First-principles data

Janus PtSSe (P3m1); PBE+D3(BJ); lattice constant a 3.677 Å; lattice constant c 4.709 Å; density 9.220 g/cm³; mean distance to the nearest neighbour 2.450 Å; mean spacing of the layers 4.709 Å
NiRu3Si8 (Pm-3m); PET-OMat-S (machine-learned potential); shear modulus (Hill average) 50.79 GPa; Young's modulus (Hill average) 137.8 GPa; highest zone-centre vibration of the computed cell 364.0 cm⁻¹; energy of mixing from NiSi2 and RuSi2 in the Fm-3m structure -19.09 meV/atom; Poisson's ratio (Hill average) 0.356; longitudinal speed of sound in a polycrystal 6.450 km/s
wurtzite ZnTe (P63mc), (10-10) surface, 3.8 Å film; WC; ionization energy 5.45 eV; vs measured: ZnTe (F-43m): ionisation energy 5.79 eV
ordered Sn0.125Si0.375Ge0.5 (C2), Fe substituting for Si (Fe_Si) (site 2 of 3), 1 in 12; DFT-PBEsol; net spin moment of the cell 2 μB; largest spin moment on one atom 1.854 μB
ZrNi4As2 (P42/mnm); DFT-PBEsol; energy of formation -0.62 eV/atom
ordered ScTa0.5Nb0.5O4 (P1); DFT-r2SCAN (remark: doubtful: it includes the strain energy of another functional's geometry); energy of mixing from ScTaO4 and ScNbO4 in the Pc structure 0.940 meV/atom
3C-silicon carbide (F-43m), neutral Si-on-C antisite defect (Si_C), 54-atom cell; HSE06@PBE; theoretical widest gap near the Fermi level 1.438 eV; theoretical gap between filled and empty levels 1.438 eV; vs measured: undoped SiC (β (cubic, diamond-type), F-43m): band gap 2.2 eV
Mo2S2SeTe (P3m1), neutral Mo interstitial, 24-atom cell, from the pure elements; LAK (remark: doubtful: it includes the strain energy of another functional's geometry); defect formation energy 3.98 eV
Lu2Pd2In, (100) film, about 8 Å thick (on the ordered crystal's own axes), with Sc for the outermost Lu; DFT-PBEsol (remark: doubtful); density of states within about 0.2 eV of the Fermi level 0.718 states/eV per atom
ferroelectric LN (R3c), (11-20) surface plane, 5.1 Å film; MACE-MPA-0 (machine-learned potential); surface energy 0.83 J/m2
potassium chloride (KCl), (001) surface plane, 15.6 Å film; DFT-PBEsol; electron affinity 1.21 eV; vs measured: KCl (Fm-3m): electron affinity 0.413 eV
Hf4N3 (I4/mmm), (100) surface, 6.7 Å film; DFT-r2SCAN; mean distance to the nearest neighbour 2.199 Å; distance between the film's outermost nuclei 4.844 Å; shortest distance between two atoms 2.133 Å
ZrTiS2 (P4mm); DFT-PBEsol; volume 16.1 Å³/atom
Ca2Pd3Ge (R-3m); DFT-r2SCAN; density of states within about 0.4 eV of the Fermi level 0.334 states/eV per atom
TaWMo (Fmm2), (110) surface, 5.3 Å film; RPBE; density of states within about 0.2 eV of the Fermi level 1.077 states/eV per atom
RuNiAl6 (P-6m2), (11-20) surface plane, 10.4 Å film; DFT-r2SCAN; density of states within about 0.2 eV of the Fermi level 0.267 states/eV per atom